Simulation summary

formula, symmetry, system, theory, remark, activation energy of diffusion at a fixed vacancy concentration [eV]
cubic hafnium carbide (HfC), "Fm-3m, No. 225", "Zn diffusion by exchange with a vacancy, substitutional on the C site, paired with V_C", optB86b-vdW on r2SCAN geometries, the same calculation in r2SCAN missed its lab check, 3.63
hexagonal tantalum nitride (TaN), "P-62m, No. 189", "Au diffusion by exchange with a vacancy, substitutional on the Ta site, paired with V_Ta", DFT-r2SCAN, this method missed its lab check; may not be converged with the cell's size, 3.85
tetragonal dititanium nitride (Ti2N), "P42/mnm, No. 136", "In diffusion by exchange with a vacancy, substitutional on the Ti site, paired with V_Ti", DFT-r2SCAN, this method missed its lab check, 1.33
trigonal ditantalum nitride (Ta2N), "P-31m, No. 162", "Cr diffusion by exchange with a vacancy, substitutional on the Ta site, paired with V_Ta", PBEsol on r2SCAN geometries, the same calculation in r2SCAN missed its lab check, 2.80